Crystal, Case, Method, Remark, "Forward barrier Ea,fwd, referenced to the adsorbed reactant [eV]"
reaction Ru(dmpd)* → Ru(CH3C(CH2)CHC(CH2)CH2)* + H* on Ru(10-15), "dmpd: 2,4-dimethylpentadienyl", r2SCAN+rVV10//rev-vdW-DF2, the same calculation in rev-vdW-DF2 missed its lab check, 0.56
CH3OH* → CH3O* + H* on Mo(110) already carrying 10.7 × 10¹⁴ F adatoms/cm², slab cell with a surface area of 1.12 nm², rev-vdW-DF2, "this method missed its lab check on clean surfaces' barriers; the layer rearranges into a lower form than its reference; the layer has a lower arrangement that the search missed; the barrier may be too high, as the path starts above the reactants' lowest state; counts from the reactant's rearranged layer; the top may be too high, as its layer is in a higher form than the reactant's", 0.74